DFT results

Formula	Symmetry	System	Functional	Smallest-magnitude principal value of the ¹³C hyperfine tensor [MHz]	A(¹³C) principal value (second largest in magnitude) [MHz]	A(¹³C) principal value (largest in magnitude) [MHz]	Core polarisation term of the ¹³C isotropic HFCC [MHz]
diamond (carbon)	-	pair made of substitutional O and substitutional B, charge -2, spin 1/2, about C1 symmetry, nucleus: C with 3 C at 1.45 to 1.47 Å, 2.95 Å from the atom with the most spin	HSE06	34.8	34.9	76.4	-15.5
4H-SiC	P63mc	Ga on Si's site next to O on C's site, 4H polytype, charge 0, spin 1/2, on the hexagonal site of Si and the quasi-cubic site of C, about C1 symmetry, nucleus: C with 4 Si at 1.88 to 1.89 Å, 4.6 Å from the atom with the most spin	HSE06	27.5	27.6	30.8	-0.50